Simulation summary

the reaction Mo(N(CH3)2)4(g) + 8/7 HCHO(g) → Mo(s) + 24/7 HN(CH3)2(g) + 4/7 HCN(g) + 8/7 CO(g) + 4/7 CH3(g) was studied in optB88-vdW//rev-vdW-DF2 (remark: this method missed its lab check, putting depositions too far uphill), where its electronic contribution to the reaction energy equals 1.18 eV, its free energy of reaction, ΔGr, at 200 °C and a partial pressure of 1 bar for each gas equals -1.57 eV, its free energy of reaction, ΔGr, at 300 °C and a partial pressure of 1 bar for each gas equals -2.12 eV and its free energy of reaction, ΔGr, at 400 °C and a partial pressure of 1 bar for each gas equals -2.66 eV. Within rev-vdW-DF2, the reaction Ru(Me-amd)2(CO)2(g) → Ru(s) + 1/2 C2H4(g) + 4 HCN(g) + 2 CO(g) + 3 CH4(g) (Me-amd: N,N'-dimethylacetamidinate) (remark: this method missed its lab check, putting depositions too far uphill) is found to have an electronic contribution to the reaction energy of 6.38 eV, a free energy of reaction, ΔGr, at 200 °C and a partial pressure of 1 bar for each gas of -0.31 eV, a free energy of reaction, ΔGr, at 300 °C and a partial pressure of 1 bar for each gas of -1.54 eV and a free energy of reaction, ΔGr, at 400 °C and a partial pressure of 1 bar for each gas of -2.77 eV.